Task: estimate the r2SCAN+rVV10 result for a nanosheet of ordered W0.5Mo0.5O3 [Pmn21] (2-layer).
Answer: IP 9.20 eV